First-principles data

compound & symmetry & system & method & result \\
\hline
2H-Au & - & +0.5% [11-20] uniaxial strain & DFT (LDA) & lowest optical phonon frequency at Γ (imaginary shown as negative) 30.24 cm-1 \\
V2W & I4/mmm & - & MACE-MPA-0 (machine-learned potential) & lowest optical phonon frequency at Γ (imaginary shown as negative) 175.9 cm-1 \\
PtSSe & C2/m & - & rVV10 & lowest optical phonon frequency at Γ (imaginary shown as negative) 93.66 cm-1 \\
phi-AgIn2 & - & P = 2 GPa & hybrid DFT (HSE06) & lowest optical phonon frequency at Γ (imaginary shown as negative) 55.61 cm-1 \\
Sr2CaO3 & P-3m1 & (0001) in-plane biaxial strain of -0.5% & DFT (r2SCAN) & lowest optical phonon frequency at Γ (imaginary shown as negative) 101.7 cm-1; Tr(κ_L)/3 at 300 K 8.980 W/m-K; lattice contribution to the thermal conductivity normal to the c axis at 300 K 9.083 W/m-K; phonon thermal conductivity along the c-axis at 300 K 8.774 W/m-K; average lattice thermal conductivity of the isotopically pure crystal at 300 K 9.019 W/m-K \\
AgCd2InS4 & I-42m & P = 6 GPa & DFT (PBEsol) & lowest optical phonon frequency at Γ (imaginary shown as negative) 18.37 cm-1 \\
CaSc2ZrO6 & R-3 & - & SevenNet-0 (machine-learned potential) & lowest optical phonon frequency at Γ (imaginary shown as negative) 118.8 cm-1 \\
Ti2TaAl3 & Cmmm & - & DFT (PBEsol) & lowest optical phonon frequency at Γ (imaginary shown as negative) 190.7 cm-1 \\